Calculated properties

C₈H₁₈N₈O₄S₂ [P2₁/c] by r²SCAN+rVV10 -> calculated band gap E_g 3.61 eV
Ti₁₃In₃ [Amm2] by DFT (r2SCAN) -> calculated band gap E_g 0.00 eV